Computed values

Compound & Symmetry & System & Functional & Remark & Result \\
\hline
PtCo3Ni & R3m & +1.5% uniaxial strain along [010] & HSEsol & - & density of states within about 0.2 eV of the Fermi level 0.269 states/eV per atom; spin polarisation near the Fermi level -11.44 %; largest spin moment on one atom 2.291 μB; energy relative to the unstrained cell -30.04 meV/atom; uniaxial stress, positive in tension -1.847 GPa \\
CoIr₂In₃ & P-3m1 & - & MS1 & - & density of states within about 0.2 eV of the Fermi level 0.374 states/eV per atom; spin polarisation near the Fermi level 33.94 %; largest spin moment on one atom 1.588 μB \\
SmScP₂ & R-3m & - & PBEsol+SOC & - & density of states within about 0.2 eV of the Fermi level 2.446 states/eV per atom; largest spin moment on one atom 5.150 μB; largest orbital moment on one atom, in size 2.145 μB \\
Ta6AgAu & Pm-3 & - & PBEsol & - & density of states within about 0.2 eV of the Fermi level 1.482 states/eV per atom \\
Ni₃RhPt₂ & P3m1 & - & r2SCAN & - & density of states within about 0.2 eV of the Fermi level 1.023 states/eV per atom; spin polarisation near the Fermi level -40.79 %; largest spin moment on one atom 0.942 μB \\
TiIrCo₄ & F-43m & +2.4% uniaxial strain along [001] & MS-B86bl & doubtful & density of states within about 0.2 eV of the Fermi level 0.909 states/eV per atom; spin polarisation near the Fermi level -48.45 %; largest spin moment on one atom 1.658 μB \\
ScPdSn & P-62m & -2% uniaxial strain along [0001] & PBEsol & - & density of states within about 0.2 eV of the Fermi level 0.398 states/eV per atom; energy relative to the unstrained cell 1.934 meV/atom; uniaxial stress, positive in tension -1.500 GPa \\
NiPd₂CuSn₄ & C2/m & - & PBEsol & - & density of states within about 0.2 eV of the Fermi level 0.461 states/eV per atom; shear modulus (Hill average) 37.04 GPa; Young's modulus (Hill average) 100.4 GPa; Poisson's ratio (Hill average) 0.355; longitudinal speed of sound in a polycrystal 4.276 km/s; transverse speed of sound in a polycrystal 2.024 km/s \\